Simulation summary

1. single interstitial Ga atom in a-Ta50C25N25, inserted into the largest voids, then relaxed, average over sites: RPBE on r2SCAN geometries (remark: not checked against measurements; a learned potential made the glass; the glass settled further at some sites) incorporation energy with respect to bulk Ga 0.92 eV
2. BH3 on the (10-15) surface of ruthenium precovered with 11.8 boron atoms per nm², supercell area of 1.35 nm²: rev-vdW-DF2 smallest bond length between B of the adsorbate and Ru of the surface 2.24 Å, smallest bond length between H of the adsorbate and Ru of the surface 1.73 Å, d_max(B-H) within the adsorbate 1.39 Å
3. SiC (silicon carbide) in F-43m, Al on Si's site at the C core of the 90° Shockley partial, Burgers vector 1/6⟨112⟩, line along ⟨110⟩, glide plane (111), core structure: glide set, with the double-period reconstruction, one defect per 12.3 Å of line: HSE06 on r2SCAN geometries (remark: not checked against measurements) stable q (core site, EF − EV = Eg/2) -1 e, most stable charge state in the bulk with the Fermi level at mid-gap -1 e
4. monoclinic hafnium oxide, Sr_{Hf}-V_{O} complex, 3-coordinate O site, mean O–Hf bond length 2.08 Å, spin-only moments 0 μB (charge +2) and 1 μB (charge +1), charge +2 in a higher-lying local minimum: HISS (remark: may be a broken-symmetry spin state; one charge is never the lowest (negative U)) ΔQ (+2/+1) 6.06 amu^½ Å, largest single-atom relaxation between charge states +2 and +1 0.27 Å
5. WF6 on β-Si3N4(0001) (6.0 Cl/nm², 6.0 NH/nm²), molecular adsorption, coverage 0.67 nm⁻²: RPBE-D3//r2SCAN+rVV10 (remark: not checked against measurements; at best metastable, as a reacted form is lower in r2SCAN+rVV10) adsorption energy E_ads (negative = exothermic) -0.23 eV
6. amorphous indium zinc oxide with an atomic In:Zn ratio of 1:3, O atom (neighbours Zn at 1.91 Å (which has 3 O), In at 2.11 Å (6 O), Zn at 2.13 Å (4 O), Zn at 2.18 Å (4 O); 2.73 Å from the defect) at an O vacancy (charge +2; the missing O was bonded to 4 Zn; nearest metals Zn at 1.5 Å, Zn at 1.9 Å, Zn at 2.8 Å, Zn at 2.9 Å and Zn at 3.0 Å): r2SCAN with a full core hole (remark: such values missed their lab check; a learned potential made the glass; includes a lasting rearrangement of the glass) O K-edge absorption onset shift relative to the same atom without the defect 0.43 eV, ΔE_centroid (O K-edge XAS, relative to the same atom without the defect) -0.28 eV
7. amorphous gallium zinc oxide with an atomic Ga:Zn ratio of 5:1, O atom (bonded to 3 Ga; 3.36 Å from the defect) at an O vacancy (charge +2; the missing O was bonded to 3 Ga; nearest metals Ga at 2.6 Å, Ga at 2.7 Å, Ga at 2.8 Å, Ga at 3.0 Å and Ga at 3.4 Å): LAK on r2SCAN geometries (remark: such values missed their lab check; a learned potential made the glass) ¹⁷O quadrupole coupling constant (C_Q) 4.56 MHz
8. amorphous indium gallium oxide with an atomic In:Ga ratio of 1:1, Ga atom (bonded to 5 O; 3.61 Å from the defect) at an O vacancy holding one H (charge -1; as H on metal; the missing O was bonded to 2 In and 2 Ga; nearest metals Ga at 1.9 Å, In at 2.1 Å, In at 2.2 Å, Ga at 2.3 Å and Ga at 3.6 Å): r2SCAN meta-GGA (remark: not checked against measurements; a learned potential made the glass; metals trap two of the electrons, and in HSE06 such forms are almost never as stable as charge +1; without the cell's charged background, about 0.2 eV higher per unit of positive charge; with the core hole its sign may differ) initial-state ΔBE(Ga 1s) vs. the Ga mean in the defect-free film 0.22 eV, change in the atom's initial-state Ga 1s binding energy on introducing the defect 0.07 eV